[DFT (r2SCAN)] cubic ZnNi3O4 (Pm-3m) (remark: not the ground state; doubtful): energy of mixing from NiO and ZnO in the Fm-3m structure = 5.750 meV/atom